Crystal; Symmetry; Case; Functional; Remark; Result
TiPdAu2; Pmmn; -; LDA; doubtful: it includes the strain energy of another functional's geometry; E_f -0.5 eV atom⁻¹
CdHg3STe3; Amm2; (001) plane strained biaxially by -0.8%; r²SCAN; -; average volume per atom 33 Å³ per atom
Al2NP; R3m; -3% biaxial strain in the (0001) plane; HSE06; -; "total energy per atom referenced to zero strain 22.63 meV atom⁻¹; mean biaxial stress (tension positive) -7.882 GPa"
GaB2N2P; I-4m2; -; TASK; -; hole effective mass mh* harmonically averaged over directions 0.323 mₑ
In4GaAsBi4; R3m; -; PET-OMat-S (machine-learned potential); -; average volume per atom 37 Å³ per atom
Ti2AlC; R3m; -; WC; doubtful: it includes the strain energy of another functional's geometry; E_f -0.8 eV atom⁻¹
La2Rh3Pt; R-3m; -; HISS+SOC; -; density of states N(E) averaged over approximately EF ± 0.2 eV 0.456 states/eV per atom
GaBNAs; P-6m2; -; MS0; -; hole effective mass mh* harmonically averaged over directions 0.192 mₑ
ZrPtZn; P-62m; with the lattice vectors of ZrPtAl; HSE06; -; calculated energy band gap 0.0 eV
Pt2CdZn; Pmmm; -; PBEsol; -; bulk resistivity at room temperature 4 μΩ-cm
TlIn3Br4; Cmmm; -; r²SCAN; doubtful; hole effective mass mh* harmonically averaged over directions 0.300 mₑ
RuPt; P-6m2; -; OFR2; -; "density of states N(E) averaged over approximately EF ± 0.2 eV 1.367 states/eV per atom; ⟨vF⟩ 3.641 10⁵ m/s; direction-averaged ωp 6.707 eV; basal-plane Drude plasma energy ħω_p 6.790 eV; c-axis unscreened plasma energy 6.539 eV; directionally averaged resistivity–mean free path product 5.221 10⁻¹⁶ Ω m²"
LiYTe2; P3m1; -; WC; -; hole effective mass mh* harmonically averaged over directions 0.342 mₑ
Cs3WO3F3; R3; -; PBEsol; -; "density 5.389 g/cm3; mean NN distance 2.230 angstrom; a-axis length 6.697 angstrom; lattice constant c 16.36 angstrom; Cs–neighbour distance averaged over the 6 closest atoms 3.018 angstrom"
K4STe; R-3m; -; PBEsol0; -; calculated direct band gap 3.458 eV
Hg2SSe; I-42d; -; r2SCAN+D3(BJ); -; average volume per atom 27 Å³ per atom
Zn3SeTeS; Cc; -; SevenNet-0+D3(BJ) (machine-learned potential); -; bulk modulus 61 GPa
sodium bismuth titanate (NaBiTi2O6); R3; -; PBEsol; without LO-TO splitting; top zone-centre optical mode 799 1/cm
BeTa; Cmcm; -; r²SCAN; -; E_f -0.2 eV atom⁻¹
V2Al3Zn3; C222; -; HSE06; -; "density of states N(E) averaged over approximately EF ± 0.4 eV 0.281 states/eV per atom; spin polarization near EF -81.81 %; maximum spin magnetic moment on a single atom 1.820 μB"
In3GaNAs3; Cm; -; r²SCAN; -; "nearest-neighbor distance averaged over Ga atoms 2.243 angstrom; nearest-neighbor distance averaged over In atoms 2.316 angstrom"
Ag4ICl3; Pm-3m; -; PET-OMAD-S (machine-learned potential); -; bulk modulus 51 GPa
Fe2PtPd; P4/mmm; -; LDA; -; average volume per atom 13 Å³ per atom
InGa2P2Sb; Imm2; -0.75% uniaxial strain along [010]; PET-OMAD-S (machine-learned potential); -; average volume per atom 24 Å³ per atom